Computed values

Crystal  Space group  Functional  Magnetic ions' share of the states at the poorer edge of the gap by DMFT, taken as 0 if there is no gap or a wide band sets it [%]
Th2Mn2Co15  R-3m, No. 166  r²SCAN+DMFT at 600 K with a fixed double counting  0.00